First-principles data

Formula & Space group & Case & Functional & Remark & Result \\
\hline
ordered In$_2$S$_{1.5}$Se$_{1.5}$ & R32, No. 155 & - & r2SCAN & doubtful: the gap is so narrow that the bands may be inverted & hole eff. mass (directional harmonic avg.) 0.800 m0 \\
ordered Mg$_{0.5}$Zn$_{0.5}$O & Pmc2$_1$, No. 26 & uniaxial [100] strain of -1.6% & LDA & doubtful & hole eff. mass (directional harmonic avg.) 0.998 m0 \\
Ge3Si13 & Cm & -1% uniaxial strain along [100] & GFN1-xTB (tight binding) & - & hole eff. mass (directional harmonic avg.) 0.265 m0; strain energy 0.949 meV/atom; uniaxial normal stress (compression negative) -1.351 GPa \\
YInGa$_2$O$_6$ & Cm, No. 8 & uniaxial [100] strain of -2.4% & PBE & doubtful & hole eff. mass (directional harmonic avg.) 2.721 m0 \\